Within r2SCAN, Rb2K2Au4Se3S [Imm2] is found to have a hole effective mass mh* harmonically averaged over directions of 0.848 m₀, a maximum phonon frequency at Γ (simulation cell) of 320.7 cm-1 and a ΔH_mix relative to RbKAu2S2 (Amm2) and RbKAu2Se2 (Amm2) of 2.966 meV per atom.
Within PBEsol, In2Al3AsP4 [R3m] is found to have a hole effective mass mh* harmonically averaged over directions of 0.262 m₀.